Computed values

Ir2MgGa (Fm-3m)
functional: WC
electronic DOS in a window of about ±0.2 eV centered on the Fermi energy: 0.285 states/eV per atom
mean carrier speed at the Fermi energy: 8.982 10⁵ m/s

ZrRhAl2 (P4/mmm)
functional: optB88-vdW
electronic DOS in a window of about ±0.2 eV centered on the Fermi energy: 0.634 states/eV per atom
mean carrier speed at the Fermi energy: 4.274 10⁵ m/s

L11 PtCu
functional: r2SCAN
electronic DOS in a window of about ±0.2 eV centered on the Fermi energy: 0.390 states/eV per atom
mean carrier speed at the Fermi energy: 8.021 10⁵ m/s
direction-averaged Drude plasma frequency: 7.143 eV
in-plane Drude plasma frequency: 7.981 eV
Drude ħω_p (c-axis component): 5.070 eV
ρ × λ (directional average): 8.351 10⁻¹⁶ Ω m²

AgCuAl (Ama2)
functional: PBEsol
electronic DOS in a window of about ±0.2 eV centered on the Fermi energy: 0.264 states/eV per atom
G_Hill: 41.20 GPa
isotropic Young's modulus in the Voigt–Reuss–Hill (VRH) scheme: 111.5 GPa
direction-averaged Drude plasma frequency: 7.282 eV
ρ × λ (directional average): 9.919 10⁻¹⁶ Ω m²
Poisson's ratio (Hill): 0.354

D019 Fe3Ga, +1.6% biaxial strain in the (10-10) plane, other dimensions held
functional: PBEsol
electronic DOS in a window of about ±0.2 eV centered on the Fermi energy: 0.676 states/eV per atom
DOS spin polarization near E_F: -12.11 %
maximum site-projected spin moment: 2.265 μ_B
E_strain: 6.504 meV per atom
half-trace of the in-plane stress tensor (compression negative): 5.867 GPa
measured: unstrained Fe3Ga (Fm-3m): ordered moment = 1.5 μB (for Fe, 298 K, site A)

SrLa2Zn3 (P4/mmm)
functional: HSE06
electronic DOS in a window of about ±0.2 eV centered on the Fermi energy: 0.580 states/eV per atom

ZrNbSb (I4/mmm), -1% biaxial strain in the (100) plane
functional: HSE06
electronic DOS in a window of about ±0.2 eV centered on the Fermi energy: 0.428 states/eV per atom
E_strain: 1.431 meV per atom
half-trace of the in-plane stress tensor (compression negative): -1.138 GPa

TaMoCN (Pmm2)
functional: r2SCAN
electronic DOS in a window of about ±0.2 eV centered on the Fermi energy: 0.091 states/eV per atom
direction-averaged Drude plasma frequency: 1.993 eV

SrZn5 (P6/mmm), on the lattice of SrPt5
functional: r2SCAN-L
electronic DOS in a window of about ±0.2 eV centered on the Fermi energy: 0.382 states/eV per atom

IrNiCu (I4mm)
functional: r2SCAN+SOC
electronic DOS in a window of about ±0.2 eV centered on the Fermi energy: 1.246 states/eV per atom
mean carrier speed at the Fermi energy: 2.509 10⁵ m/s

Hf2NbSe2Te4 (P3m1), +1.5% uniaxial strain along [11-20]
functional: HSE06+D3(BJ)
electronic DOS in a window of about ±0.2 eV centered on the Fermi energy: 0.330 states/eV per atom
E_strain: 1.435 meV per atom
uniaxial tensile stress (negative in compression): 1.288 GPa

Ag2HgPbSe2Te2 (Fmm2)
functional: LDA
electronic DOS in a window of about ±0.2 eV centered on the Fermi energy: 0.281 states/eV per atom

HfMoB4 (P6/mmm)
functional: HSE06
electronic DOS in a window of about ±0.2 eV centered on the Fermi energy: 0.282 states/eV per atom

MnFe2Pt (R-3m), on the lattice of MnFe2Ni
functional: PBEsol
electronic DOS in a window of about ±0.2 eV centered on the Fermi energy: 1.273 states/eV per atom
mean carrier speed at the Fermi energy: 3.397 10⁵ m/s
DOS spin polarization near E_F: -2.04 %
maximum site-projected spin moment: 0.329 μ_B

Sc4P3Se (Pm-3m)
functional: optB88-vdW
electronic DOS in a window of about ±0.2 eV centered on the Fermi energy: 0.219 states/eV per atom

CaPdNiP2 (I-4m2), +3.6% uniaxial strain along [001]
functional: mTASK
electronic DOS in a window of about ±0.2 eV centered on the Fermi energy: 0.432 states/eV per atom

MoW3 (Immm), +2% biaxial strain in the (010) plane, other dimensions held
functional: r2SCAN+SOC
electronic DOS in a window of about ±0.2 eV centered on the Fermi energy: 0.423 states/eV per atom
mean carrier speed at the Fermi energy: 6.979 10⁵ m/s
E_strain: 26.83 meV per atom
half-trace of the in-plane stress tensor (compression negative): 12.86 GPa

Fe4Al3 (I4/mmm), +4.5% uniaxial strain along [001]
functional: HSE06
electronic DOS in a window of about ±0.2 eV centered on the Fermi energy: 0.269 states/eV per atom
DOS spin polarization near E_F: -18.96 %
maximum site-projected spin moment: 3.035 μ_B
E_strain: 9.175 meV per atom
uniaxial tensile stress (negative in compression): 4.447 GPa

CaPt4Ag (F-43m)
functional: r2SCAN
electronic DOS in a window of about ±0.2 eV centered on the Fermi energy: 0.528 states/eV per atom
direction-averaged Drude plasma frequency: 4.646 eV
ρ × λ (directional average): 13.59 10⁻¹⁶ Ω m²

CaCuGe (P4/nmm)
functional: AM05
electronic DOS in a window of about ±0.2 eV centered on the Fermi energy: 0.513 states/eV per atom

HfVS4 (P2/m)
functional: LDA
electronic DOS in a window of about ±0.2 eV centered on the Fermi energy: 0.573 states/eV per atom
DOS spin polarization near E_F: 82.49 %
maximum site-projected spin moment: 0.974 μ_B

CdCo2P2 (I4/mmm), +1.5% biaxial strain in the (100) plane
functional: WC
electronic DOS in a window of about ±0.2 eV centered on the Fermi energy: 0.636 states/eV per atom

MoPt2-type CrNi2 (Immm)
functional: r2SCAN-L
electronic DOS in a window of about ±0.2 eV centered on the Fermi energy: 0.979 states/eV per atom
mean carrier speed at the Fermi energy: 2.719 10⁵ m/s

HfFeGa5 (P4/mmm)
functional: MS-B86bl
electronic DOS in a window of about ±0.2 eV centered on the Fermi energy: 0.377 states/eV per atom